Calculated properties

Crystal & Space group & Case & Functional & Remark & CBM effective mass [mₑ] & expt. \\
\hline
HfCl$_{4}$ & No. 13 & - & optB88-vdW & - & 2.36 & - \\
orthorhombic CsPbBr$_{3}$ & - & uniaxial strain ε = +1% along [100] & r2SCAN meta-GGA & - & 0.72 & - \\
SbTaC$_{2}$ & No. 160 & - & PBE+D3(BJ) & - & 0.50 & - \\
Pb2ZrTiO6 & Pmm2 & - & rVV10+U & - & 0.32 & - \\
Lu$_{2}$Zr$_{2}$O$_{7}$ pyrochlore & - & - & DFT (PBEsol) & - & 0.54 & - \\
MgZnSe$_{2}$ & No. 156 & - & DFT-LDA & - & 0.12 & - \\
InGaSSe & No. 187 & - & PBEsol+D3(BJ) & - & 0.10 & - \\
In$_{2}$GaN$_{3}$ & No. 139 & lattice parameters set to Sc$_{2}$GaN$_{3}$ values & DFT (PBEsol) & - & 0.26 & - \\
K$_{2}$ZnSiH$_{8}$ & No. 156 & - & optB88-vdW & - & 0.85 & - \\
BaSr$_{2}$Hf$_{3}$O$_{9}$ & No. 164 & lattice parameters set to BaSr$_{2}$Ti$_{3}$O$_{9}$ values & r2SCAN meta-GGA & - & 0.43 & - \\
HfSnTi$_{2}$O$_{8}$ & No. 3 & - & r2SCAN meta-GGA & - & 1.36 & - \\
Zn$_{2}$ScAl$_{3}$O$_{8}$ & No. 166 & - & DFT (PBEsol) & - & 0.35 & - \\
TaP$_{2}$VO$_{10}$ & No. 38 & - & r2SCAN meta-GGA & doubtful & 2.14 & - \\
SnCd2F6 & Cmmm & - & DFT (PBE) & doubtful & 0.63 & - \\
NaHTeO$_{4}$ & No. 14 & lattice parameters set to NaHSeO$_{4}$ values & LAK & - & 0.50 & - \\
RuO$_{4}$ & No. 15 & +1.5% biaxial strain parallel to (100), zero out-of-plane strain & r2SCAN meta-GGA & - & 2.41 & - \\
YSc$_{2}$Ga$_{2}$N$_{5}$ & No. 160 & lattice parameters set to YSc$_{2}$In$_{2}$N$_{5}$ values & r2SCAN meta-GGA & - & 0.49 & - \\
WMo3S6Se2 & Cm & +1.5% biaxial strain in the (100) plane & DFT (PBE) & - & 0.65 & - \\
Li$_{2}$VNbO$_{6}$ & No. 146 & - & PBE+U & doubtful & 1.80 & - \\
GaAl$_{6}$PAs$_{6}$ & No. 44 & - & PBE+D3 & doubtful & 0.35 & - \\
GaScBN$_{3}$ & No. 38 & - & rVV10 & - & 0.42 & - \\
In$_{2}$GaAlAs$_{4}$ & No. 25 & - & PBE+D4 & doubtful: the gap is so narrow that the bands may be inverted & 0.03 & - \\
NaScTe$_{2}$ & No. 140 & - & DFT (PBEsol) & - & 0.62 & - \\
AlBN$_{2}$ & No. 156 & P = 10 GPa & r2SCAN meta-GGA & doubtful & 0.66 & - \\
SnZn$_{2}$S$_{3}$ & No. 156 & - & GLLB-SC & - & 0.71 & - \\
InVO$_{4}$ & No. 88 & - & DFT (PBEsol) & - & 1.11 & - \\
SiO$_{2}$ & No. 227 & uniaxial strain ε = +2.4% along [001] & DFT (PBE) & - & 0.58 & SiO2 (amorphous): electron mass = 0.5 m_e (film, tunnelling effective mass, thermally grown thin oxide, Fowler-Nordheim tunnelling) \\
Na$_{2}$H$_{3}$CO$_{4}$F & No. 11 & (010)-plane biaxial strain: +2% & DFT (PBEsol) & - & 0.59 & - \\
Ag$_{3}$SBr & No. 155 & - & DFT (PBEsol) & doubtful: the gap is so narrow that the bands may be inverted & 0.15 & - \\
β-Si$_{3}$N$_{4}$ & - & uniaxial strain ε = +0.75% along [0001] & GFN1-xTB (tight binding) & - & 1.30 & Si3N4 (amorphous): electron mass = 0.5 m_e (film, approximate value) \\
TiSi2O6 & C222 & - & DFT (PBEsol) & doubtful & 3.22 & - \\
Zn4HgTe5 & Imm2 & - & DFT (PBE) & - & 0.05 & - \\